formula & space group & case & method & result \\
\hline
sodium vanadium oxide Na$_3$VO$_4$ & I$\bar{4}$2m & +2.4% biaxial strain in the (001) plane & GGA-PBEsol & static dielectric constant κ 5.8 \\
InGaN2 & Cm & +1.2% biaxial strain in the (010) plane & GFN1-xTB (tight binding) & V/N 15.1 Å3/atom \\